{"formula": "hafnium diselenide", "case": "Ti replacing Hf (Ti_Hf) in a sheet, 1 in every 12 substituted", "xc": "PBEsol", "remark": "doubtful", "ΔE_sub [eV]": 0.78}
{"formula": "ordered Zr₀.₆Ti₀.₄N", "sg": "C2/m", "case": "(100) surface plane, 10.6 Å thick film", "xc": "SevenNet-0 (machine-learned potential)", "specific surface energy [J m⁻²]": 1.64}
{"formula": "Fe₂ScTa", "sg": "Fm3̄m", "case": "Al replacing Fe (Al_Fe), 1 in every 16 substituted", "xc": "PBEsol", "remark": "doubtful: the average over energy may be far from the value at the Fermi level itself, and can even change the other way", "electronic density of states near the Fermi level (within about 0.4 eV) [states/eV per atom]": 0.515}
{"formula": "ordered Mg₀.₈Cd₀.₂S", "sg": "I4̄m2", "case": "(100) surface plane, 8.1 Å thick film", "xc": "PBEsol", "mean nearest-neighbour distance [angstrom]": 2.401, "slab thickness between the outermost nuclei [angstrom]": 6.394, "closest atom–atom distance [angstrom]": 2.363}
{"formula": "diniobium carbide", "sg": "P3̄m1", "case": "(101̄0) surface plane, 21.7 Å thick film", "xc": "PBE", "electronic density of states near the Fermi level (within about 0.2 eV) [states/eV per atom]": 0.590}
{"formula": "ordered Ta₀.₅Nb₀.₅S₂", "sg": "P6̄m2", "case": "As replacing S (As_S) (next to 3 Ta), 1 in every 16 substituted", "xc": "PBE+D3(BJ)", "electronic density of states near the Fermi level (within about 0.4 eV) [states/eV per atom]": 0.639}
{"formula": "Nb₅S₂Se₂", "sg": "C2/m", "case": "(001) surface plane, 6.9 Å thick film", "xc": "PBEsol", "specific surface energy [J m⁻²]": 0.93}
{"formula": "T′-La2CuO4", "sg": "I4/mmm", "case": "(100) surface, 9.9 Å film", "xc": "r2SCAN", "vacuum work function [eV]": 4.22}
{"formula": "2H-SSeW", "case": "nanosheet, 1 monolayer", "xc": "PBE0@PBE", "remark": "doubtful", "conduction band minimum below the vacuum level [eV]": 2.64}
{"formula": "Hf2CSn MAX phase", "sg": "P63/mmc", "case": "neutral Hf vacancy, 32-atom cell", "xc": "PW91", "remark": "doubtful", "electronic density of states near the Fermi level (within about 0.4 eV) [states/eV per atom]": 0.310}
{"formula": "TiRh", "sg": "P-6m2", "case": "(11-20) surface, 8.6 Å film", "xc": "PBE", "remark": "doubtful: it includes the strain energy of another functional's geometry", "specific surface energy [J m⁻²]": 1.69}
{"formula": "F₁₂MnSb₂", "sg": "P1̄", "case": "nanosheet, 1 monolayer", "xc": "r²SCAN+rVV10", "net spin moment [Bohr magnetons per atom]": 0.33}
{"formula": "LuYZn₁₇", "sg": "R3m", "xc": "LDA", "remark": "doubtful: it includes the strain energy of another functional's geometry", "heat of formation [eV/atom]": -0.23}
{"formula": "S₂Se₂TeZn₅", "sg": "Imm2", "xc": "Stillinger-Weber (force field)", "incompressibility [GPa]": 82}
{"formula": "NaSb₂", "sg": "Fd3̄m", "case": "neutral Na-on-Sb antisite defect (Na_Sb), 48-atom host supercell, Sb-rich regime", "xc": "PET-OMAD-S (machine-learned potential)", "remark": "doubtful: the cell's symmetry or starting geometry may have kept it from a lower structure", "E_f [eV]": 0.03}
{"formula": "zinc-blende SiGe", "sg": "F-43m", "case": "(110) surface, 7.9 Å film, hydrogen-capped", "xc": "HSE06@PBE", "ionisation energy [eV]": 4.89}